{"formula": "ordered Hf0.5Ti0.5Se2", "sg": "#164", "case": "neutral H in an interstitial position (H_i), 24 atoms per supercell, pure elements as reference", "xc": "DFT (LDA)", "remark": "doubtful: it includes the strain energy of another functional's geometry", "defect formation energy [eV]": 0.2}
{"formula": "ordered ZnSe0.5Te0.25S0.25", "sg": "#121", "xc": "DFT (LDA)", "computed band gap [eV]": 1.1}
{"formula": "γ-Ge3N4", "sg": "Fd-3m", "xc": "HSE06@PBE", "computed band gap [eV]": 3.1}
{"formula": "ordered Ta0.75Nb0.25N", "sg": "#25", "xc": "DFT-PBE", "lattice constant a [Å]": 2.953, "lattice constant b [Å]": 5.789, "lattice constant c [Å]": 5.115}
{"formula": "CsBi", "sg": "#14", "case": "neutral Bi vacancy defect (VBi) (site 3 of 4), Cs-rich case, periodic cell with 32 atoms", "xc": "DFT-PBE", "defect formation energy [eV]": 0.1}
{"formula": "Hf5ScFeSb2", "sg": "#38", "xc": "MACE-MPA-0 (machine-learned potential)", "bulk modulus [GPa]": 107}
{"formula": "WMoN", "sg": "#74", "xc": "revPBE", "density of states within about 0.2 eV of the Fermi level [states/eV per atom]": 0.503}
{"formula": "WMo2C3", "sg": "#187", "xc": "MACE-MPA-0 (machine-learned potential)", "shear modulus (Hill average) [GPa]": 181.1, "Young's modulus (Hill average) [GPa]": 473.0, "elastic constant C11 [GPa]": 640.1, "elastic constant C12 [GPa]": 248.5, "elastic constant C13 [GPa]": 268.7, "elastic constant C33 [GPa]": 832.9}
{"formula": "ordered Hf0.125Zr0.875C", "sg": "#12", "xc": "DFT-PBEsol", "density of states within about 0.4 eV of the Fermi level [states/eV per atom]": 0.161}
{"formula": "WTe2", "sg": "#31", "case": "2D sheet, 1L", "xc": "DFT (LDA)", "remark": "doubtful: it includes the strain energy of another functional's geometry", "energy of formation [eV per atom]": -0.1}
{"formula": "AgCuS2", "sg": "P21/c", "case": "(010) surface, 9.5 Å film", "xc": "PBE+D3(BJ)", "work function [eV]": 5.5}
{"formula": "demicheleite-(Cl) (BiSCl)", "case": "neutral S-on-Cl antisite defect (SCl), cell size N_atoms = 24", "xc": "PBE+D3(BJ)", "net spin moment of the cell [μB]": 1, "largest spin moment on one atom [μB]": 0.534}
{"formula": "rock-salt LiCl", "sg": "Fm-3m", "case": "(110) surface, 5.4 Å film", "xc": "DFT-PBEsol", "mean distance to the nearest neighbour [Å]": 2.460, "distance between the film's outermost nuclei [Å]": 3.575, "shortest distance between two atoms [Å]": 2.390}
{"formula": "NaLaCd4P4", "sg": "#10", "xc": "DFT-PBEsol", "shortest distance between two atoms [Å]": 2.577}
{"formula": "ordered In0.5Ga0.5S0.5Se0.5", "case": "neutral Ga vacancy defect (VGa) in a sheet, 36 atoms per supercell, pure elements as reference", "xc": "vdW-DF-C09", "remark": "doubtful: it includes the strain energy of another functional's geometry", "defect formation energy [eV]": 2.3}
{"formula": "B2 AlPt(110) surface", "sg": "#221", "case": "8.7 Å thick layer", "xc": "DFT-PBEsol", "mean distance to the nearest neighbour [Å]": 2.576, "distance between the film's outermost nuclei [Å]": 6.563, "shortest distance between two atoms [Å]": 2.516}